Calculated properties

With LDA on r2SCAN+rVV10 geometries, we obtain for a free-standing (011) slab of polar orthorhombic (Pca21) Hf0.5Zr0.5O2 with 4 cation layers (polar axis along c, alternating Hf and Zr planes, 1 OH⁻ adsorbed on the positive surface and 1 H⁺ on the negative surface per 37 Å² cell) (remark: not checked against measurements; the bare film is only metastable) an energy change from the bare film (per pair of charges put on the faces, taking up H2O, negative if favorable) of -3.605 eV.
Calculations on a free-standing (011) slab of polar orthorhombic (Pca21) HfO2 with 8 cation layers (c as polar axis, positive polar surface decorated with F⁻ and negative one with H⁺, areal density 1 per 37 Å² each) with HSE06 on r2SCAN+rVV10 geometries (remark: not checked against measurements; the bare film is only metastable) yield an energy change from the bare film (per pair of charges put on the faces, taking up HF, negative if favorable) of -3.349 eV.